Calculations on ring-C6 adsorbed on Al/Co-terminated CoAl(110) (ring-C6: a ring of bare carbon atoms) with rev-vdW-DF2 yield a shortest C-Co distance (adsorbate C, surface Co) of 1.92 Å, a shortest C-Al distance (adsorbate C, surface Al) of 2.24 Å and a maximum C-C bond length within the adsorbate of 1.44 Å.
With rev-vdW-DF2, we obtain for CCHCCHC on Co(0001) a shortest C-Co distance (adsorbate C, surface Co) of 1.86 Å, a maximum C-C bond length within the adsorbate of 1.45 Å and a d(C–H) in the adsorbate of 1.10 Å.